First-principles data

Calculations on Hf$_{0.5}$Zr$_{0.5}$O$_2$ (polar orthorhombic, Pca2_1) with La on 6.25% of cation sites and O-site vacancies of which 1.56% of O sites are compensating and 3.12% uncompensated (zero pressure, single Hf$_{15}$Zr$_{15}$La$_2$O$_{61}$ SQS realization, uniform (no nucleation or domain walls) switching through the tetragonal phase) with r2SCAN+rVV10 (remark: the tetragonal structure is distorted) yield a mean travel of the anions relative to the cations of 0.516 Å and an effective charge of an anion over its travel of -1.90 e.
With DFT-r2SCAN, we obtain for the hydrogen-hydrogen pair (H$_\text{i}$–H$_\text{i}$) in cubic CaF$_2$ (Fm$\bar{3}$m, cubic) (charge 0, D3d symmetry, atom: the other of the defect's two H, with 1 H and 3 Ca as neighbours) a single-atom (Einstein) wavenumber (stiffest axis, with all other atoms held) of 3243 cm-1, a single-atom (Einstein) wavenumber (middle axis, with all other atoms held) of 584 cm-1 and a single-atom (Einstein) wavenumber (softest axis, with all other atoms held) of 569 cm-1.
With DFT-r2SCAN, we obtain for the vacancy-zinc pair (Vac$_\text{Ga}$–Zn$_\text{Ga}$) in monoclinic ZnGaInO$_4$ (P2/m, monoclinic) (cation-ordered structure, total magnetic moment 2 μB for q = 0 and 1 μB for q = -1) (remark: such energies were too low in their lab check) a vertical photoionization energy (electron release from charge -1) of 1.77 eV.
With PBEsol on rescaled r2SCAN geometries, we obtain for a freestanding nanowire (growth direction [010], diameter 1.06 nm) of orthorhombic RhSi (Pnma, orthorhombic) (20 atoms per unit cell, composition Rh$_{10}$Si$_{10}$) (remark: functionals differ widely on its moments) a largest atomic magnetic moment of 0.00 μB.
With BEEF-vdW on rev-vdW-DF2 geometries, we obtain for an ordered monolayer of the carboxylic acid C7HF5O2 (R-COOH → RCOO* + H*, R = pentafluorophenyl, H* on a surface anion) on pristine (110) surface of rutile SnO$_2$ (remark: not checked against measurements; sensitive to the slab's thickness; a small difference, which magnifies errors) a reaction energy per added molecule (on going from 1.86 to 2.33 per nm², negative if favourable) of -2.4 eV and a reaction energy per added molecule (on going from 2.33 to 3.11 per nm², negative if favourable) of -2.1 eV.
Calculations on a neutral B atom on Al's site in clean (10$\bar{1}$0)-oriented AlN surface (lateral cell area of 1.23 nm²) with r2SCAN+rVV10 yield a mean length of the B atom's bonds to the host (in the top atomic layer) of 1.52 Å, a mean length of the B atom's bonds to the host (in the second atomic layer) of 1.64 Å, a mean length of the B atom's bonds to the host (in the third atomic layer) of 1.67 Å, a mean length of the B atom's bonds to the host (in the fourth atomic layer) of 1.67 Å and a mean length of the B atom's bonds to the host (in the sixth atomic layer) of 1.67 Å.
With DFT-r2SCAN, we obtain for Mo on In's site next to Si on In's site in bixbyite In2O3 (Ia-3) (charge +2, C1 symmetry, local vibrational mode: the 4th highest of 4 found about its light atoms) (remark: its lab check passed, but had no case like this) a harmonic wavenumber of 694 cm-1 and a harmonic wavenumber (³⁰Si in place of ²⁸Si at the defect's Si) of 689 cm-1.
Calculations on a V atom (in C3H8O3V; bonded to 3 O, and to O of the surface) of the adsorbed product of the step O-VO(OiPr)2* + H2O → O-VO(OH)(OiPr)* + iPrOH (earlier: VO(OiPr)3 binds at O-H and loses OiPr as iPrOH) on α-cristobalite SiO$_2$ (101) with silanol number α$_{OH}$ = 4.9 nm⁻² (single silanols) (at a coverage of 0.61/nm²) with r2SCAN+rVV10 (remark: the product may have lower forms) yield a shortest bond length V-O of 1.60 Å, a longest bond length V-O of 1.77 Å, a bond length V-O (to the surface) of 1.78 Å and a height above the adsorbate-free surface's top heavy atom of 1.2 Å.
Calculations on SiH(CH$_3$)$_3$ adsorbed on the Mo(110) surface with 2.3 preadsorbed acetylacetonate ligands per nm² (1.75 nm² cell, acac: acetylacetonate) with RPBE//rev-vdW-DF2 (remark: the same calculation in rev-vdW-DF2 missed its lab check on clean surfaces; an adsorbed state may be short-lived; it may split as it lands; the layer has a lower arrangement that the search missed; the clean surface's cell may differ in width) yield a change in adsorption energy from the clean surface (positive if weaker) of -0.13 eV.
Calculations on a rhodium interstitial defect in wurtzite GaN (P6$_3$mc, hexagonal) (charge 0, spin 1/2, about C1 symmetry, nucleus: Ga with 4 N at 1.91 to 1.95 Å, 4.16 Å from the atom with the most spin) with PBEsol on HSE06 geometries (remark: the isotropic part lacks core polarization) yield an isotropic ⁶⁹Ga hyperfine coupling a of 67.7 MHz and an axial ⁶⁹Ga hyperfine coupling b (A∥ = a + 2b) of 5.27 MHz.
With RPBE on rescaled r2SCAN geometries, we obtain for cleavage through a sheet of Sn on Ir sites in the (111) plane of Ir (Fm-3m) (3.91 Sn per nm² or 1 per 4 primitive cells of the plane, neutral cell, cut between atomic planes 2.22 Å apart) (remark: the same calculation in r2SCAN missed its lab check) a change in the relaxed work of separation per Sn atom (its segregation energy from the crystal to the new surface, negative if it embrittles) of -1.69 eV and a relative change in the relaxed work of separation (from the pure crystal's) of -24.9 %.
Calculations on the hydrogen-tantalum pair (H$_\text{i}$–Ta$_\text{Hf}$) in orthorhombic HfO$_2$ (Pca2$_1$, orthorhombic) (charge -1, C1 symmetry, local vibrational mode: the highest of 3, mainly a stretch of Ta-H) with HSE06 at r2SCAN's lattice yield a harmonic wavenumber of 1690 cm-1.
Calculations on the band of the antisymmetric Si-C stretch of CH3 bonded to Si (mixed with the rock of CH3 bonded to Si; skeletal bend at Si bonded to two C, N and O; the higher in wavenumber of 2 such; one mode per cell) at the reacting site after the step SiMe2(NMe2)2 → SiMe2(NMe2)* + NMe2* on adsorbate-free α-Al$_2$O$_3$(0001) (A$_{cell}$ = 1.4 nm²) with DFT-PBEsol (remark: not checked against measurements; other bonds also changed, which the equation doesn't show; the product may have lower forms; rough, from few k-points) yield an infrared intensity (per cell, summed over both in-plane directions) of 240 km/mol.
Calculations on an O atom (neighbours In at 2.18 Å (which has 5 O), In at 2.26 Å (5 O), In at 2.31 Å (6 O), In at 2.35 Å (5 O); 2.15 Å from the defect) at an O vacancy (charge +2; the missing O was bonded to 2 In and 1 Zn; nearest metals Zn at 1.9 Å, In at 1.9 Å, In at 2.3 Å, In at 3.1 Å and In at 3.2 Å) in amorphous In-Ga-Zn oxide (In:Ga:Zn = 4:1:1) with LAK on r2SCAN geometries (remark: such values missed their lab check; a learned potential made the glass) yield a quadrupole coupling C_Q of ¹⁷O of 2.08 MHz and a field-gradient asymmetry η of 0.29.
With DD-PBE0 on HSE06 geometries, we obtain for the hafnium-germanium pair (Hf$_\text{Zr}$–Ge$_\text{Zr}$) in monoclinic ZrO$_2$ (charge +1, spin 1/2, about C1 symmetry, nucleus: O with 1 Hf at 2.13 Å and 2 Zr at 2.21 to 2.22 Å, with the most spin) an isotropic ¹⁷O hyperfine coupling a of -45.3 MHz, an axial ¹⁷O hyperfine coupling b (A∥ = a + 2b) of -115 MHz, a quadrupole coupling eQVzz/h of ¹⁷O of -12.2 MHz and a net spin on the atom (in its Voronoi cell) of 0.741 electrons.
With HSE06 on r2SCAN+rVV10 geometries, we obtain for ZrO$_2$:(Ge,Sn) in the polar Pca2₁ phase, on 3.12% and 3.12% of cation sites respectively (stress-free, one SQS (Zr$_{30}$GeSnO$_{64}$), homogeneous switching, polar layers become spacers and spacers become polar) (remark: the band's highest image may be no saddle) a theoretical band gap (at the transition state) of 5.55 eV.